YNi₄Sn in F4̄3m, #216; PBEsol+Gutzwiller; mass enhancement by the Gutzwiller approximation 1.07; electronic heat capacity coefficient γ by the Gutzwiller approximation, per formula unit 10.4 mJ/(mol K²); root-mean-square local moment along one axis by the Gutzwiller approximation, on the most magnetic site 0.83 μB
KCo4Se4 in I4/mmm; PBEsol+Gutzwiller; mass enhancement by the Gutzwiller approximation 1.34; electronic heat capacity coefficient γ by the Gutzwiller approximation, per formula unit 42.4 mJ/(mol K²); root-mean-square local moment along one axis by the Gutzwiller approximation, on the most magnetic site 1.52 μB